tetragonal SrCu2GeSb [P4/nmm], wavelength: 532, thickness: 10 by GGA-PBEsol -> minimum plasma frequency over polarization directions 3.12 eV, principal plasma energy ratio ħω_p,mid/ħω_p,max 1, reflectance (532 nm) 39 %, localized surface plasmon resonance quality factor −ε1/ε2 at 532 nm 0.00, CIE 1976 lightness (L*) 69, redness (a*) 3